Computed values

Calculations on the reaction Hf(NMe2)4 → Hf(NMe2)3* + NMe2* (Hf(NMe2)4 = tetrakis(dimethylamido)hafnium) at a full inhibitor layer of butylsilane (bound by SiH3(nBu) → SiC4H11* + ½ H2; 4.7 per nm²) on clean tungsten (110) surface (1.48 nm² cell, gas at 10 Pa) with transition-state theory on optB88-vdW//r²SCAN+rVV10 (remark: not checked against measurements; from a constrained structure, not a true saddle; the final products' energy is unknown; with estimated vibrations) yield a common logarithm of the net per-site reaction rate in s⁻¹ at 150 °C, competition from other reactions ignored of -71.0, a common logarithm of the net per-site reaction rate in s⁻¹ at 250 °C, competition from other reactions ignored of -58.8 and a common logarithm of the net per-site reaction rate in s⁻¹ at 350 °C, competition from other reactions ignored of -50.5.
With optB88-vdW//r²SCAN+rVV10, we obtain for the reaction Mo(CO)6 → Mo(CO)5* + CO on hydroxylated monoclinic HfO2(-111), with 2.3 terminal OH and 2.3 bridging OH per nm² (1.31 nm² cell) (remark: r2SCAN+rVV10 missed its lab check on barriers) an activation energy E$_{a}$ referenced to the adsorbed state of 1.26 eV and an apparent activation energy relative to the separated reactants of 0.39 eV.
Calculations on the reaction Ru(EtCp)(NC4H4) → Ru(NC4H4)* + EtCp* (Ru(EtCp)(NC4H4) = (ethylcyclopentadienyl)(pyrrolyl)ruthenium) on bare TiN(100) (1.16 nm² cell, gas at 10 Pa) with transition-state theory on optB88-vdW//r²SCAN+rVV10 (remark: r2SCAN+rVV10 missed its lab check on sticking probabilities; a lower, reacted state exists; crowded by its periodic images; the product can fall back, so it assumes a further step that takes 1 s; with estimated vibrations) yield a common logarithm of the net per-site reaction rate in s⁻¹ at 150 °C, competition from other reactions ignored of -15.3, a common logarithm of the net per-site reaction rate in s⁻¹ at 250 °C, competition from other reactions ignored of -9.8, a common logarithm of the net per-site reaction rate in s⁻¹ at 350 °C, competition from other reactions ignored of -7.0 and a common logarithm of the net per-site reaction rate in s⁻¹ at 450 °C, competition from other reactions ignored of -5.9.
Calculations on H2 adsorbed on methylated amorphous SiO2 (a model of SiOCH), with 2.8 Si-CH3 and 1.4 OH per nm², carrying the product of O-H* + Mo(cht)(CO)3 → O-Mo(CO)3(cht·H)* (1.45 nm² cell, gas at 10 Pa) with transition-state theory on ωB97M-V//r²SCAN+rVV10 (remark: not checked against measurements; one patch of a glass that a learned potential made; the precursor's own reaction is doubtful; the slab may have a lower form) yield a log₁₀ of the equilibrium fractional surface coverage of the undissociated molecule at 250 °C, reactions excluded of -7.7.